Simulation summary

Compound  Space group  Functional  Enthalpy of formation [eV atom⁻¹]  observed
K5SiN3  P-1  r2SCAN  -0.37  -
RhYLa2O6  P2_1/c  r2SCAN+rVV10  -3.12  -
CoBaTe3  Pbcm  r2SCAN  -0.75  -
Al4Si2C5  R-3m  r2SCAN+rVV10  -0.04  -
HgTe  P-3m1  r2SCAN+rVV10  -0.06  HgTe (F-43m): formation enthalpy = -7.6 kcal/mol (298 K)
MoWZrO7  P1  r2SCAN+rVV10  -2.69  -
V2Ba3O7  P2_1/m  r2SCAN  -2.96  -
V3La3Ca2O13  P6_3/m  r2SCAN  -3.24  -
Re4La2BaO12  Amm2  HSE06  -2.17  -
Rh2SbTe6  Pmn21  r2SCAN+rVV10  -0.32  -
RuW2Si3  P2_1  r2SCAN  -0.31  -
V2Nb3Ge  P1  r2SCAN  -0.22  -